Relaxed structures from a DFT study of Sc on Si's site at the Si core of the Frank partial of vacancy type in SiC (P63mc)

They can include metastable forms and reference structures, such as a clean host or a free molecule. Learned potentials proposed many of the starting structures, and made any amorphous part.

The defect in the dipole's cell (C360ScSi359, charge -1), relaxed in r2SCAN:
720
Lattice="15.9459 -19.0004 0.0069 16.0182 19.0004 0.1043 0 0 12.3107" pbc="T T T"
C 14.194 -6.489 0.047
Si 19.51 -8.45 0.056
C 19.487 -6.549 0.077
Si 15.981 -5.899 0.073
Si 21.236 -5.869 0.076
C 16.021 -4.024 0.089
C 21.258 -3.998 0.095
C 10.708 -3.706 0.068
Si 17.794 -3.431 0.112
Si 12.551 -3.337 0.105
C 17.875 -1.555 0.15
C 8.99 2.862 0.119
Si 21.249 3.993 0.147
C 10.691 5.603 0.117
Si 7.12 5.742 0.066
C 16.011 5.932 0.124
C 21.275 5.854 0.107
Si 12.459 6.375 0.12
Si 17.771 6.573 0.116
C 7.139 7.647 0.062
C 12.472 8.253 0.097
C 17.769 8.466 0.091
Si 10.663 8.68 0.087
Si 15.992 9.08 0.091
C 10.67 10.562 0.065
C 12.693 -1.509 0.187
Si 10.982 -0.871 0.237
Si 16.133 -0.932 0.16
Si 21.361 -0.91 0.151
C 16.127 0.936 0.194
Si 14.39 1.552 0.209
Si 19.54 1.554 0.223
C 14.295 3.412 0.164
C 19.493 3.425 0.157
Si 10.734 3.745 0.155
Si 16.033 4.058 0.154
C 11.044 0.918 0.295
C 21.278 0.92 0.303
Si 9.223 1.023 0.399
Si 6.354 0.231 1.223
C 4.491 -0.358 1.344
C 25.257 0.462 1.345
C 7.997 -3.315 1.406
C 2.626 -2.902 1.443
Si 4.455 -2.305 1.417
Si 0.787 0.323 1.423
C 16.781 -16.758 1.467
C 18.62 -14.206 1.519
C 13.23 -14.042 1.499
Si 15.03 -13.487 1.512
Si 20.419 -13.534 1.547
C 15.039 -11.574 1.541
C 9.729 -11.097 1.517
Si 13.289 -10.818 1.535
C 7.939 -8.383 1.501
Si 11.514 -8.147 1.538
C 6.162 -5.671 1.476
Si 7.969 -5.222 1.462
Si 24.229 -1.104 1.539
C 30.89 -0.308 1.536
Si 27.183 0.532 1.477
C 6.35 2.28 1.479
Si 2.663 2.877 1.468
C 20.432 -11.629 1.573
Si 18.643 -11.008 1.563
C 18.81 -9.174 1.585
C 13.26 -8.928 1.554
C 23.938 -8.75 1.601
Sc 16.829 -8.469 1.561
Si 22.129 -8.311 1.596
C 16.846 -6.368 1.613
C 22.124 -6.439 1.611
C 11.516 -6.263 1.557
Si 18.609 -5.907 1.618
Si 13.344 -5.839 1.593
Si 23.866 -5.713 1.601
C 13.399 -3.983 1.639
C 18.667 -4.031 1.644
C 23.847 -3.891 1.598
Si 20.405 -3.392 1.643
Si 9.818 -3.011 1.61
Si 25.498 -2.977 1.592
C 29.109 -2.933 1.566
C 27.363 2.519 1.561
Si 29.186 3.026 1.573
Si 8.038 3.304 1.632
Si 23.877 3.802 1.577
C 8.032 5.213 1.618
C 23.931 5.649 1.588
Si 25.754 6.006 1.6
Si 9.779 6.095 1.647
Si 20.415 6.511 1.643
C 9.804 7.979 1.629
Si 7.988 8.37 1.606
C 15.125 8.424 1.635
C 20.417 8.394 1.621
Si 23.995 8.727 1.608
Si 13.331 8.941 1.632
Si 18.655 9.08 1.625
C 13.322 10.841 1.608
C 18.64 10.978 1.606
Si 11.513 11.298 1.602
Si 22.2 11.418 1.602
Si 16.858 11.635 1.604
C 11.498 13.214 1.589
C 16.84 13.557 1.582
Si 13.216 14.088 1.58
Si 18.637 14.175 1.575
Si 14.97 16.755 1.553
Si 15.184 -3.41 1.651
C 15.278 -1.543 1.699
C 20.499 -1.532 1.685
Si 13.551 -0.913 1.725
Si 18.734 -0.935 1.695
Si 16.96 1.564 1.733
C 11.68 3.321 1.706
C 16.897 3.442 1.697
C 22.092 3.363 1.691
Si 13.411 3.99 1.698
Si 18.642 4.058 1.692
C 13.373 5.842 1.664
C 18.641 5.935 1.659
Si 15.126 6.538 1.659
C 9.95 -1.179 1.805
C 13.569 0.93 1.758
C 18.698 0.933 1.752
Si 11.829 1.506 1.809
Si 22.167 1.517 1.882
C 8.764 -0.069 2.047
C 7.281 -0.559 2.612
Si 24.477 1.276 2.83
Si 7.18 -2.509 2.9
Si 3.564 0.305 2.916
C 14.038 -16.696 3.003
Si 15.872 -16.099 3.012
C 15.911 -14.179 3.047
Si 12.382 -13.297 3.043
Si 8.844 -7.847 3.039
C 8.83 -5.946 3.018
Si 5.311 -4.945 3.007
C 5.344 -3.002 2.967
C 1.716 -0.327 2.952
C 28.056 -0.271 3.039
C 3.586 2.233 2.999
Si 5.405 2.902 3.029
Si 17.712 -13.555 3.061
C 17.717 -11.641 3.092
C 12.381 -11.385 3.07
Si 15.925 -10.977 3.111
Si 21.274 -10.89 3.12
Si 10.638 -10.566 3.06
C 21.294 -8.999 3.15
C 10.591 -8.674 3.07
Si 14.164 -8.377 3.13
Si 19.509 -8.45 3.122
Si 24.804 -8.043 3.142
C 14.194 -6.487 3.134
C 19.488 -6.548 3.148
C 24.804 -6.17 3.139
Si 15.982 -5.898 3.148
Si 10.662 -5.571 3.095
Si 26.521 -5.269 3.135
C 10.708 -3.705 3.146
Si 22.993 -3.318 3.137
C 26.494 -3.338 3.128
Si 28.157 -2.333 3.1
C 23.158 -1.42 3.111
Si 29.958 0.355 3.071
C 24.696 3.094 3.094
Si 26.542 3.325 3.11
C 5.389 4.857 3.083
C 26.599 5.247 3.134
Si 7.12 5.741 3.145
Si 23.074 6.333 3.138
C 7.139 7.647 3.144
C 23.075 8.207 3.145
C 10.67 10.562 3.144
C 21.301 10.85 3.143
C 15.975 10.983 3.147
Si 14.175 11.553 3.142
Si 19.537 11.589 3.141
C 14.147 13.494 3.122
C 19.527 13.508 3.119
Si 15.928 14.189 3.117
C 15.901 16.117 3.095
Si 17.726 16.751 3.083
Si 21.236 -5.869 3.152
C 16.02 -4.024 3.203
C 21.259 -3.998 3.173
Si 17.794 -3.43 3.189
Si 12.552 -3.337 3.182
C 17.875 -1.555 3.231
Si 16.133 -0.932 3.242
Si 21.361 -0.911 3.23
C 8.99 2.862 3.198
C 14.295 3.412 3.241
C 19.493 3.425 3.235
Si 10.734 3.745 3.233
Si 21.249 3.993 3.225
Si 16.033 4.058 3.232
C 10.691 5.603 3.195
C 16.011 5.932 3.202
C 21.275 5.854 3.184
Si 12.459 6.375 3.198
Si 17.771 6.573 3.194
C 12.472 8.253 3.175
C 17.769 8.466 3.169
Si 10.663 8.68 3.165
Si 21.321 8.959 3.156
Si 15.992 9.08 3.169
C 15.828 -9.141 3.276
C 12.693 -1.509 3.266
Si 10.982 -0.871 3.314
C 16.127 0.935 3.273
Si 14.39 1.552 3.287
Si 19.541 1.553 3.301
C 11.044 0.918 3.373
C 21.278 0.92 3.383
Si 9.223 1.022 3.477
Si 6.355 0.231 4.302
C 4.491 -0.358 4.422
C 25.256 0.461 4.422
C 16.781 -16.758 4.545
Si 7.969 -5.222 4.539
C 7.997 -3.315 4.484
C 2.626 -2.902 4.52
Si 4.455 -2.305 4.494
Si 0.787 0.323 4.501
Si 2.663 2.877 4.545
C 18.618 -14.206 4.597
C 13.225 -14.049 4.577
Si 15.025 -13.502 4.597
Si 20.406 -13.521 4.624
C 15.027 -11.606 4.637
C 9.727 -11.097 4.594
Si 18.605 -10.994 4.635
Si 13.281 -10.823 4.618
C 7.939 -8.383 4.578
Si 11.497 -8.146 4.625
C 11.514 -6.262 4.637
C 6.162 -5.672 4.553
C 29.109 -2.933 4.643
Si 24.229 -1.104 4.617
C 30.89 -0.308 4.613
Si 27.182 0.531 4.555
C 6.351 2.278 4.558
C 27.361 2.517 4.639
Si 14.97 16.755 4.631
C 20.404 -11.592 4.65
C 18.598 -9.096 4.657
C 13.223 -8.929 4.65
C 23.942 -8.748 4.686
Si 16.807 -8.468 4.672
Si 22.136 -8.308 4.681
C 16.841 -6.566 4.684
C 22.125 -6.438 4.69
Si 18.609 -5.945 4.688
Si 13.34 -5.832 4.67
Si 23.867 -5.713 4.679
C 18.647 -4.064 4.72
C 13.395 -3.979 4.72
C 23.848 -3.891 4.677
Si 15.179 -3.403 4.736
Si 20.396 -3.407 4.719
Si 9.817 -3.011 4.688
Si 25.498 -2.977 4.671
Si 29.183 3.022 4.651
Si 8.039 3.305 4.711
Si 23.877 3.802 4.655
C 8.033 5.214 4.697
C 23.931 5.649 4.665
C 13.373 5.842 4.742
C 18.641 5.935 4.736
Si 25.753 6.005 4.678
Si 9.779 6.095 4.725
Si 15.126 6.538 4.737
Si 20.415 6.511 4.721
C 9.804 7.979 4.707
Si 7.988 8.373 4.684
C 15.125 8.424 4.713
C 20.417 8.394 4.699
Si 23.993 8.727 4.685
Si 13.331 8.941 4.709
Si 18.655 9.08 4.703
C 13.322 10.841 4.686
C 18.64 10.978 4.683
Si 11.514 11.298 4.68
Si 22.2 11.418 4.679
Si 16.858 11.635 4.681
C 11.498 13.214 4.667
C 16.84 13.557 4.66
Si 13.217 14.088 4.658
Si 18.637 14.175 4.653
C 15.275 -1.539 4.783
C 20.492 -1.542 4.761
Si 13.549 -0.911 4.804
Si 18.733 -0.935 4.773
C 13.568 0.931 4.836
C 18.698 0.932 4.831
Si 16.96 1.565 4.811
C 11.68 3.322 4.784
C 16.897 3.442 4.775
C 22.092 3.363 4.769
Si 13.411 3.99 4.775
Si 18.642 4.058 4.769
C 9.95 -1.179 4.882
Si 11.828 1.507 4.887
Si 22.167 1.517 4.961
C 8.764 -0.069 5.125
C 7.281 -0.559 5.69
Si 24.476 1.276 5.908
C 5.343 -3.002 6.044
Si 7.179 -2.509 5.978
C 1.717 -0.327 6.03
Si 3.565 0.305 5.994
C 14.038 -16.696 6.081
Si 15.873 -16.103 6.091
C 15.914 -14.186 6.126
Si 17.711 -13.558 6.138
Si 12.379 -13.3 6.12
C 12.374 -11.389 6.149
Si 10.632 -10.567 6.138
Si 8.837 -7.846 6.12
C 8.828 -5.946 6.097
Si 5.311 -4.945 6.084
C 28.056 -0.271 6.117
Si 29.958 0.355 6.149
C 3.586 2.234 6.076
Si 5.404 2.906 6.104
C 17.716 -11.64 6.17
Si 15.936 -10.973 6.166
Si 21.265 -10.886 6.198
C 15.931 -9.077 6.211
C 21.258 -8.998 6.208
C 10.579 -8.675 6.153
Si 14.171 -8.37 6.181
Si 19.473 -8.437 6.201
Si 24.806 -8.042 6.221
C 14.194 -6.488 6.208
C 19.484 -6.547 6.228
C 24.805 -6.17 6.217
Si 15.983 -5.93 6.223
Si 21.236 -5.869 6.23
Si 10.66 -5.57 6.173
Si 26.522 -5.269 6.213
C 10.706 -3.705 6.224
Si 22.991 -3.319 6.214
C 26.494 -3.339 6.206
Si 28.157 -2.334 6.178
C 23.156 -1.421 6.188
C 24.695 3.093 6.172
Si 26.541 3.324 6.188
C 5.385 4.867 6.157
C 26.597 5.245 6.212
Si 7.118 5.745 6.222
Si 23.074 6.332 6.216
C 7.131 7.652 6.22
C 23.074 8.207 6.222
C 17.769 8.466 6.246
Si 10.663 8.68 6.243
Si 21.321 8.959 6.233
Si 15.993 9.08 6.247
C 10.671 10.563 6.223
C 21.3 10.85 6.22
C 15.976 10.983 6.224
Si 14.176 11.553 6.22
Si 19.537 11.589 6.218
C 14.148 13.494 6.2
C 19.526 13.508 6.196
Si 15.928 14.189 6.195
C 15.902 16.117 6.173
Si 17.726 16.751 6.161
C 16.029 -4.055 6.263
C 21.254 -4 6.251
Si 17.794 -3.439 6.265
Si 12.548 -3.336 6.261
C 17.874 -1.562 6.307
C 12.69 -1.509 6.344
Si 16.134 -0.931 6.32
Si 21.359 -0.914 6.306
C 8.99 2.863 6.276
C 14.295 3.412 6.319
C 19.493 3.425 6.313
Si 10.734 3.745 6.311
Si 21.248 3.993 6.303
Si 16.033 4.059 6.31
C 10.691 5.604 6.273
C 16.011 5.932 6.28
C 21.275 5.854 6.262
Si 12.459 6.375 6.276
Si 17.771 6.574 6.271
C 12.472 8.253 6.253
Si 10.98 -0.871 6.392
C 16.128 0.936 6.351
Si 14.391 1.552 6.365
Si 19.54 1.553 6.379
C 11.043 0.918 6.451
C 21.277 0.917 6.46
Si 9.223 1.023 6.555
Si 6.354 0.231 7.378
C 4.491 -0.358 7.499
C 25.256 0.461 7.5
C 16.782 -16.761 7.623
C 6.161 -5.672 7.631
Si 7.968 -5.221 7.617
C 7.995 -3.315 7.562
C 2.626 -2.901 7.598
Si 4.455 -2.305 7.572
Si 0.788 0.321 7.579
Si 27.183 0.531 7.633
C 6.349 2.283 7.634
Si 2.663 2.876 7.623
C 18.618 -14.205 7.674
C 13.229 -14.044 7.654
Si 15.03 -13.495 7.666
Si 20.406 -13.52 7.702
C 15.035 -11.58 7.695
C 20.403 -11.591 7.729
C 9.723 -11.099 7.672
Si 18.605 -10.997 7.716
Si 13.281 -10.826 7.69
C 18.6 -9.097 7.737
C 13.251 -8.933 7.708
Si 16.826 -8.46 7.73
C 7.932 -8.383 7.656
Si 11.504 -8.147 7.693
C 11.517 -6.263 7.712
Si 13.34 -5.833 7.747
Si 25.497 -2.978 7.748
C 29.109 -2.934 7.721
Si 24.228 -1.105 7.694
C 30.89 -0.309 7.691
C 27.362 2.518 7.716
Si 29.185 3.023 7.729
Si 23.876 3.801 7.732
C 23.929 5.648 7.743
C 11.499 13.214 7.744
C 16.84 13.557 7.738
Si 13.217 14.088 7.736
Si 18.637 14.175 7.731
Si 14.97 16.755 7.709
C 23.93 -8.748 7.756
Si 22.119 -8.308 7.751
C 16.844 -6.566 7.761
C 22.121 -6.438 7.766
Si 18.61 -5.94 7.77
Si 23.866 -5.713 7.756
C 18.647 -4.063 7.799
C 13.396 -3.981 7.795
C 23.845 -3.892 7.753
Si 15.183 -3.417 7.806
Si 20.396 -3.407 7.798
Si 9.815 -3.01 7.765
C 20.492 -1.543 7.84
Si 8.038 3.307 7.788
C 22.091 3.361 7.846
Si 18.642 4.059 7.847
C 8.031 5.216 7.774
C 13.374 5.842 7.819
C 18.641 5.935 7.814
Si 25.752 6.004 7.755
Si 9.778 6.096 7.803
Si 15.127 6.538 7.814
Si 20.415 6.512 7.799
C 9.801 7.98 7.784
Si 7.984 8.373 7.761
C 15.126 8.424 7.79
C 20.417 8.394 7.777
Si 23.991 8.727 7.763
Si 13.332 8.942 7.787
Si 18.655 9.08 7.781
C 13.324 10.842 7.763
C 18.641 10.978 7.762
Si 11.516 11.298 7.757
Si 22.197 11.418 7.757
Si 16.858 11.635 7.759
C 15.278 -1.55 7.854
Si 13.551 -0.915 7.88
Si 18.732 -0.937 7.85
C 13.569 0.928 7.913
C 18.698 0.93 7.908
Si 16.961 1.566 7.888
C 11.681 3.321 7.861
C 16.897 3.443 7.852
Si 13.411 3.99 7.853
C 9.948 -1.179 7.96
Si 11.829 1.506 7.964
Si 22.167 1.515 8.038
C 8.763 -0.069 8.202
C 7.28 -0.559 8.767
Si 24.476 1.275 8.986
C 5.343 -3.002 9.122
Si 7.179 -2.509 9.056
C 1.717 -0.327 9.108
Si 3.565 0.305 9.071
C 14.038 -16.697 9.158
Si 15.873 -16.104 9.165
C 15.913 -14.187 9.196
Si 17.711 -13.558 9.217
Si 12.379 -13.301 9.197
C 17.715 -11.641 9.247
C 12.373 -11.39 9.221
Si 15.935 -10.975 9.237
Si 10.632 -10.567 9.213
C 15.929 -9.078 9.233
C 10.578 -8.675 9.219
Si 8.837 -7.846 9.192
C 8.828 -5.946 9.173
Si 5.311 -4.945 9.162
C 28.057 -0.271 9.194
Si 29.958 0.354 9.227
C 3.586 2.234 9.153
Si 5.404 2.906 9.181
C 24.695 3.093 9.249
C 5.385 4.867 9.234
Si 17.726 16.751 9.239
Si 21.264 -10.886 9.278
C 21.257 -8.998 9.284
Si 14.169 -8.37 9.251
Si 19.472 -8.438 9.286
Si 24.807 -8.042 9.293
C 14.194 -6.489 9.283
C 19.483 -6.548 9.306
C 24.805 -6.17 9.293
Si 15.983 -5.931 9.305
Si 21.236 -5.869 9.309
Si 10.66 -5.57 9.25
Si 26.522 -5.269 9.289
C 16.029 -4.055 9.338
C 21.254 -4 9.329
C 10.706 -3.705 9.3
Si 17.794 -3.44 9.346
Si 12.548 -3.336 9.337
Si 22.99 -3.319 9.292
C 26.494 -3.339 9.283
Si 28.157 -2.334 9.255
C 23.156 -1.421 9.266
Si 26.541 3.324 9.266
C 26.597 5.245 9.289
C 10.691 5.604 9.349
Si 7.118 5.745 9.299
C 21.275 5.854 9.339
Si 23.074 6.332 9.294
Si 17.771 6.574 9.349
C 7.131 7.652 9.298
C 23.074 8.207 9.301
C 12.472 8.253 9.33
C 17.769 8.466 9.324
Si 10.663 8.681 9.32
Si 21.321 8.959 9.311
Si 15.993 9.08 9.324
C 10.671 10.563 9.296
C 21.3 10.85 9.299
C 15.976 10.983 9.302
Si 14.176 11.553 9.298
Si 19.537 11.589 9.297
C 14.148 13.494 9.278
C 19.526 13.508 9.274
Si 15.928 14.189 9.273
C 15.902 16.117 9.25
C 17.874 -1.562 9.384
C 12.69 -1.509 9.42
Si 16.134 -0.93 9.393
Si 21.358 -0.914 9.385
C 16.128 0.936 9.426
Si 14.391 1.552 9.442
C 8.99 2.863 9.352
C 14.295 3.412 9.397
C 19.493 3.425 9.39
Si 10.734 3.745 9.387
Si 21.248 3.993 9.38
Si 16.033 4.059 9.387
C 16.011 5.932 9.357
Si 12.459 6.375 9.353
Si 10.98 -0.871 9.469
C 11.043 0.918 9.528
C 21.277 0.917 9.538
Si 19.54 1.553 9.456
Si 9.223 1.023 9.632
Si 6.355 0.231 10.455
C 7.997 -3.315 10.639
Si 4.455 -2.305 10.65
C 4.491 -0.358 10.577
C 25.256 0.46 10.577
C 16.781 -16.758 10.7
C 13.224 -14.05 10.731
Si 15.024 -13.505 10.734
C 7.939 -8.383 10.734
C 6.162 -5.671 10.709
Si 7.969 -5.222 10.695
C 2.626 -2.902 10.676
Si 0.787 0.323 10.657
Si 27.182 0.531 10.71
C 6.35 2.279 10.71
Si 2.663 2.876 10.701
C 18.618 -14.206 10.751
Si 20.406 -13.521 10.781
C 15.025 -11.611 10.751
C 20.404 -11.592 10.807
C 9.727 -11.097 10.75
Si 18.604 -10.995 10.798
Si 13.281 -10.825 10.761
C 18.596 -9.097 10.817
C 13.22 -8.93 10.765
C 23.942 -8.748 10.826
Si 16.804 -8.473 10.786
Si 22.136 -8.308 10.821
Si 11.495 -8.146 10.76
C 16.841 -6.569 10.84
C 22.124 -6.438 10.843
C 11.514 -6.262 10.787
Si 13.34 -5.833 10.826
Si 23.867 -5.712 10.833
C 23.848 -3.891 10.83
Si 9.817 -3.011 10.843
Si 25.498 -2.977 10.824
C 29.109 -2.933 10.799
Si 24.229 -1.105 10.772
C 30.89 -0.308 10.769
C 27.361 2.516 10.794
Si 29.183 3.021 10.807
Si 23.877 3.802 10.81
C 8.033 5.215 10.85
C 23.931 5.649 10.821
Si 25.753 6.005 10.833
Si 7.988 8.373 10.837
Si 23.993 8.727 10.841
C 13.322 10.841 10.841
C 18.64 10.978 10.84
Si 11.514 11.298 10.834
Si 22.2 11.418 10.835
Si 16.858 11.635 10.837
C 11.498 13.214 10.822
C 16.84 13.557 10.816
Si 13.217 14.088 10.813
Si 18.637 14.175 10.809
Si 14.97 16.755 10.786
Si 18.609 -5.947 10.853
C 18.647 -4.065 10.878
C 13.395 -3.979 10.869
Si 15.179 -3.403 10.876
Si 20.396 -3.407 10.878
C 15.275 -1.539 10.925
C 20.492 -1.542 10.918
Si 18.732 -0.935 10.927
Si 8.038 3.305 10.864
C 11.68 3.321 10.939
C 16.897 3.442 10.93
C 22.092 3.363 10.923
Si 13.411 3.99 10.931
Si 18.642 4.058 10.925
C 13.373 5.842 10.897
C 18.641 5.935 10.892
Si 9.779 6.096 10.88
Si 15.126 6.538 10.892
Si 20.415 6.511 10.876
C 9.804 7.979 10.861
C 15.125 8.424 10.868
C 20.417 8.394 10.855
Si 13.331 8.941 10.865
Si 18.655 9.08 10.859
C 9.95 -1.179 11.038
Si 13.549 -0.911 10.956
C 13.568 0.931 10.991
C 18.698 0.932 10.985
Si 11.828 1.507 11.042
Si 16.96 1.565 10.966
Si 22.167 1.518 11.114
C 8.764 -0.069 11.28
C 7.281 -0.559 11.844
Si 7.18 -2.509 12.133
Si 3.564 0.305 12.149
Si 24.477 1.276 12.063
C 14.038 -16.696 12.236
Si 15.872 -16.099 12.245
C 15.815 -9.153 12.159
Si 5.311 -4.945 12.24
C 5.344 -3.002 12.2
C 1.716 -0.327 12.186
C 3.586 2.233 12.231
C 15.911 -14.179 12.276
Si 17.712 -13.555 12.294
Si 12.382 -13.298 12.275
C 17.716 -11.641 12.326
C 12.381 -11.385 12.301
Si 15.92 -10.983 12.289
Si 10.638 -10.566 12.292
C 21.295 -9 12.342
C 10.591 -8.674 12.303
Si 14.158 -8.38 12.301
Si 8.844 -7.847 12.273
C 8.83 -5.946 12.251
Si 10.661 -5.571 12.328
Si 28.157 -2.333 12.333
C 23.158 -1.42 12.343
C 28.057 -0.271 12.272
Si 29.958 0.355 12.305
Si 5.405 2.903 12.257
C 24.696 3.094 12.327
Si 26.542 3.325 12.343
C 5.389 4.857 12.308
C 15.901 16.117 12.328
Si 17.726 16.751 12.316
Si 21.274 -10.89 12.355
Si 24.804 -8.043 12.372
C 24.804 -6.17 12.371
Si 26.521 -5.269 12.367
Si 22.992 -3.318 12.369
C 26.494 -3.338 12.361
C 26.599 5.247 12.367
Si 23.074 6.333 12.372
C 23.075 8.207 12.378
Si 21.321 8.959 12.389
C 21.301 10.85 12.376
C 15.975 10.983 12.38
Si 14.175 11.553 12.376
Si 19.537 11.589 12.374
C 14.147 13.494 12.355
C 19.527 13.508 12.352
Si 15.928 14.189 12.351
